DFT results

With r²SCAN+rVV10, we obtain for a polar tetragonal (P4mm) PbTiO$_{3}$(001) slab between the (001) faces of two short-circuited platinum electrodes (16 cation planes thick, ending in TiO2 below and PbO above, fcc Pt strained to fit the film, abrupt single-domain model, polarized away from the top interface, planes counted from the interface that the polarization points away from) (remark: not checked against measurements) a layer-resolved density of states at E$_{F}$ for cation layer 7 of 2.2e-05 per eV per cation, a layer-resolved density of states at E$_{F}$ for cation layer 8 of 5.5e-06 per eV per cation, a layer-resolved density of states at E$_{F}$ for cation layer 9 of 2.5e-06 per eV per cation, a layer-resolved density of states at E$_{F}$ for cation layer 10 of 2.5e-05 per eV per cation, a layer-resolved density of states at E$_{F}$ for cation layer 11 of 1.1e-05 per eV per cation and a layer-resolved density of states at E$_{F}$ for cation layer 12 of 0.00050 per eV per cation.
Calculations on a shorted capacitor of tetragonal (P4mm) KNbO3 (001) between Co-ended CoAl(001) electrodes (17 cation planes thick, ending in NbO2, CsCl-type CoAl strained to fit the film, abrupt single-domain model, planes counted from the interface that the polarization points away from) with r²SCAN+rVV10 (remark: not checked against measurements) yield a layer-resolved density of states at E$_{F}$ for cation layer 7 of 0.00022 per eV per cation, a layer-resolved density of states at E$_{F}$ for cation layer 8 of 3.7e-06 per eV per cation, a layer-resolved density of states at E$_{F}$ for cation layer 9 of 0.00019 per eV per cation, a layer-resolved density of states at E$_{F}$ for cation layer 10 of 9.2e-06 per eV per cation, a layer-resolved density of states at E$_{F}$ for cation layer 11 of 0.00092 per eV per cation and a layer-resolved density of states at E$_{F}$ for cation layer 12 of 6.5e-05 per eV per cation.
Calculations on a short-circuited metal-insulator-metal stack (metal: Al(111), insulator: wurtzite ZnO(0001)) (8 cation planes thick, fcc Al strained to fit the film, single domain, planes counted from the interface that the polarization points away from) with r²SCAN+rVV10 (remark: not checked against measurements; an electrode reconstructed; an interface reacted) yield a layer-resolved density of states at E$_{F}$ for cation layer 7 of 0.043 per eV per cation and a layer-resolved density of states at E$_{F}$ for cation layer 8 of 0.13 per eV per cation.
Calculations on a polar Pca2_1 ZrO$_{2}$(001) slab between the (0001) faces of two zirconium electrodes shorted together (8 cation planes thick, hcp Zr strained to fit the film, abrupt single-domain model, polarization counted from cubic fluorite, planes counted from the interface that the polarization points away from) with r²SCAN+rVV10 (remark: not checked against measurements; the electrode is strained by up to 6.2%; an electrode reconstructed) yield a layer-resolved density of states at E$_{F}$ for cation layer 7 of 0.067 per eV per cation and a layer-resolved density of states at E$_{F}$ for cation layer 8 of 0.27 per eV per cation.